Computed values

Task: estimate the HSE06 result for interstitial N next to interstitial O in diamond cubic Si in Fd-3m (charge 0, spin 1/2, about Cs symmetry, nucleus: Si with 1 N at 1.72 Å and 2 Si at 2.29 Å, with the most spin) (remark: this charge is never the stable one; the isotropic part lacks core polarization).
Answer: ²⁹Si a_iso -184 MHz and anisotropic ²⁹Si hyperfine constant b (A∥ = a + 2b) -49.8 MHz

Task: estimate the r2SCAN on HSE06 geometries result for a pair made of fluorine substituting for carbon and a silicon vacancy in 4H-silicon carbide (4H polytype, charge +2, spin 3/2, on the hexagonal site of Si and the quasi-cubic site of C, about Cs symmetry, nucleus: Si with 4 C at 1.84 to 1.89 Å, 1.84 Å from the atom with the most spin, mean of 4 alike) (remark: a state with opposed spins is lower; not HSE06's ground state; the isotropic part lacks core polarization).
Answer: ²⁹Si a_iso 11.1 MHz and anisotropic ²⁹Si hyperfine constant b (A∥ = a + 2b) 0.20 MHz

Q: What does r2SCAN on HSE06 geometries give for Cr on Si's site in beta-Si3N4 in P63/m (charge -2, spin 2, about Cs symmetry, nucleus: Si with 4 N at 1.64 to 1.76 Å, 3.08 Å from the atom with the most spin, mean of 2 alike) (remark: the isotropic part lacks core polarization)?
A: The ²⁹Si a_iso is -8.63 MHz and the anisotropic ²⁹Si hyperfine constant b (A∥ = a + 2b) is -0.47 MHz.

Task: estimate the HSE06 result for vanadium substituting for silicon in low quartz (silica) (charge 0, spin 1/2, about C2 symmetry, nucleus: Si with 4 O at 1.61 to 1.62 Å, 3.18 Å from the atom with the most spin, mean of 2 alike) (remark: the isotropic part lacks core polarization).
Answer: ²⁹Si a_iso -2.33 MHz and anisotropic ²⁹Si hyperfine constant b (A∥ = a + 2b) -0.76 MHz